## zircon-type ZrSiO4, vacancy–lanthanum complex (V_O–La_Zr), q = +2, S = 1/2, approximately C1 symmetry
r2SCAN on HSE06 geometries results
remark: the defect's images may have set the spin's place
total spin population on the La atoms: 0.01 electrons
total spin population on the O atoms: 1.03 electrons
total spin population on the Si atoms: -0.01 electrons
total spin population on the Zr atoms: -0.02 electrons